1. non-crystalline In–Ga–Zn oxide with [In]:[Ga]:[Zn] = 2:1:1, O atom (bonded to 2 In and 1 Ga; 3.94 Å from the defect) at interstitial H (charge +1; as a hydroxyl; nearest metals Zn at 2.5 Å, In at 2.6 Å, In at 2.7 Å, In at 2.9 Å and In at 3.2 Å): LAK on r2SCAN geometries (remark: such values missed their lab check; a learned potential made the glass) ¹⁷O C_Q 4.21 MHz
2. gaseous Ru(acac)2, name: bis(acetylacetonato)ruthenium: r2SCAN-D4//ωB97X-D3(BJ) (remark: not checked against measurements) vertical ionization potential 6.40 eV, vertical electron affinity 1.10 eV, AEA 1.13 eV, vertical detachment energy of the anion 1.18 eV